First-principles data

## Ba6Al2TeO12 in Fmmm
r²SCAN+rVV10 results
ΔEf: -2.86 eV atom⁻¹

## Zn24Be3S26 in Cm
r²SCAN results
ΔEf: -0.93 eV atom⁻¹

## titanium monosilicide (TiSi) in P21
r²SCAN results
ΔEf: -0.57 eV atom⁻¹
lab value: TiSi (Pnma): formation enthalpy -164.6 kJ/mol (298 K)

## SiNCl in Pca21
r²SCAN+rVV10 results
ΔEf: -1.42 eV atom⁻¹

## 4H-strontium manganite
r²SCAN results
ΔEf: -2.63 eV atom⁻¹

## magnesium fluoride (MgF2) in I41/amd
GGA-PBEsol results
ΔEf: -3.50 eV atom⁻¹
lab value: MgF2 (P42/mnm): formation enthalpy -1124.2 kJ/mol (298 K)

## In2Se3 in P31m
r²SCAN+rVV10 results
ΔEf: -0.63 eV atom⁻¹
lab value: In2Se3 (phase not stated): formation enthalpy -82 kcal/mol (298 K)

## WTeSe in P63mc
r²SCAN+rVV10 results
ΔEf: -0.31 eV atom⁻¹

## Ag2Hg4Ni3F30 in P-3
r²SCAN+rVV10 results
ΔEf: -1.45 eV atom⁻¹

## BST50 (BaSrTi2O6) in R3m
r²SCAN results
ΔEf: -3.42 eV atom⁻¹

## Mg6Ni3Zn2InSb3Te6 in P3m1
r²SCAN results
ΔEf: -0.63 eV atom⁻¹

## Be31InPTe31 in P1
r²SCAN results
ΔEf: -0.46 eV atom⁻¹

## Hf5Si3 in P63/mcm
r²SCAN results
ΔEf: -0.79 eV atom⁻¹
lab value: formation enthalpy -559 kJ/mol, or -0.724 eV/atom (298 K)

## KScSeS in R3m
r²SCAN+rVV10 results
ΔEf: -1.97 eV atom⁻¹

## NH4InSeS in C2
r²SCAN+rVV10 results
ΔEf: -0.50 eV atom⁻¹

## RhBiSb in P21/c
r²SCAN+rVV10 results
ΔEf: -0.38 eV atom⁻¹

## Sr5N3 in Cmcm
r²SCAN+rVV10 results
ΔEf: -0.66 eV atom⁻¹

## tetragonal CuRh2O4
r²SCAN+U results
ΔEf: -0.93 eV atom⁻¹

## K3AuO2 in R-3c
r²SCAN results
ΔEf: -1.13 eV atom⁻¹

## double perovskite Ca2MnWO6
r²SCAN+U results
ΔEf: -2.79 eV atom⁻¹

## GdScO3 in Pnma
BEEF-vdW results
ΔEf: -3.55 eV atom⁻¹

## SrY2Ga2O7 in I4/mmm
r²SCAN+rVV10 results
ΔEf: -3.04 eV atom⁻¹

## Hg2Cd2Te3Se in Pmm2
r²SCAN+rVV10 results
ΔEf: -0.36 eV atom⁻¹

## NiZnAs in F-43m
revTPSS results
ΔEf: -0.20 eV atom⁻¹